Simulation summary

WMoS2Se2 (P2/m), ultrathin sheet, 2-layer by r2SCAN+D3(BJ) => ionisation energy 4.79 eV
intermetallic Ta4WRu, thin film exposing the (110) face, ~9 Å thick, outermost Ru replaced by Fe by PBEsol => near-Fermi-level density of states (DOS, window half-width ≈ 0.2 eV) 0.794 states/eV per atom
SnPtSSe3 (Cm), ultrathin sheet, 2-layer by LDA (remark: doubtful) => E_vac − E_CBM 5.27 eV
intermetallic Pd9ZnBi2 (P4/mmm), palladium-site cadmium (site 4 of 4), 11.1% Cd doping by LDA => near-Fermi-level density of states (DOS, window half-width ≈ 0.4 eV) 0.462 states/eV per atom
intermetallic CdSnBi2 (I-42d), (110) face, 4.7 Å thick film by PBEsol => theoretical band gap 0.52 eV
tantalum tungsten boride Ta2WB2, thin film exposing the (100) face, roughly 12 angstroms thick, using the ordered phase's crystallographic axes, outermost tantalum atoms replaced by molybdenum by HSE06 => vacuum work function 4.63 eV
intermetallic Fe13Co2Ir (P4/mmm) by r2SCAN+rVV10 => total magnetic moment per atom 2.44 μB per atom
calcium rhodium antimonide Ca2Rh2Sb (C2/c), (100) face, 19.2 Å thick film by r2SCAN => theoretical band gap 0.00 eV